Computed values

Si-doped AlN (P63mc, 6.25% of Al sites substituted, 3.0×10²¹ cm⁻³), periodic array of neutral dopants, at the undoped r2SCAN lattice, a competing form, site symmetry m by r²SCAN (remark: not checked against measurements) => total energy relative to the favored structure with 3m site symmetry 0.13 eV, mean Si nearest-neighbour bond length 1.851 angstrom, shortest nearest-neighbour bond length at the silicon atom 1.812 angstrom, longest Si nearest-neighbor bond length 1.942 angstrom, off-site displacement of the silicon atom 0.21 angstrom, total magnetic moment per dopant 0.98 μB